Simulation summary

[PBEsol+SOC] tetragonal TaZnGaSi (space group I4̄m2): DOS within ~0.2 eV of E_F = 0.399 states/eV per atom, mean Fermi velocity ⟨v_F⟩ = 4.426 10⁵ m/s
[HSE06 hybrid DFT] MgGeSb2 (space group I-42d): formation energy per atom = -0.14 eV per atom
[DFT (PBEsol)] hexagonal ZrNi₂Hg₃ (space group P6/mmm): formation energy per atom = 0.17 eV per atom
[PET-OMat-S (machine-learned potential)] BaCu2Al (space group P63/mmc): minimum optical phonon frequency ω_min at the Γ point (imaginary modes negative) = 35.13 cm-1
[SOGGA] orthorhombic ordered In₀.₇₅Al₀.₂₅P₀.₅Sb₀.₅ (space group Pmm2): calculated minimum direct band gap = 0.146 eV
[r2SCAN meta-GGA] rhombohedral ordered Cd₀.₂₅Hg₀.₂₅Zn₀.₅S (space group R3m), -1.5% uniaxial strain along [11-20]: calculated band gap E_g = 1.00 eV
[HSE06 hybrid DFT] tetragonal LaPd₅Al₂ (space group I4/mmm): calculated band gap E_g = 0.00 eV
[PET-OMAD-S (machine-learned potential)] rhombohedral BAl₄AsSb₄ (space group R3m): formation energy per atom = 0.13 eV per atom